DFT results

Formula & Case & Functional & Remark & Nuclear quadrupole coupling constant C_Q of ¹⁷O [MHz] \\
\hline
amorphous indium gallium zinc oxide with an atomic ratio of In:Ga:Zn = 2:3:1 & O atom (bonded to 2 Ga and 1 Zn at 1.82 to 2.09 Å), quenched sample no. 5, free of defects & r²SCAN with semicore states & such values missed their lab check; a learned potential made the glass & 4.84 \\